DFT results

[RPBE//r2SCAN+rVV10] hydrogen-covered GaN(000-1), neutral O atom on N's site, H on three top atoms in four, 1.05 nm² cell (remark: r2SCAN+rVV10 missed its lab check; its electronic state is in doubt; the polar slab has an unscreened field): segregation energy from the fifth atomic layer to the top atomic layer (a threefold site) (negative if favourable) = -0.75 eV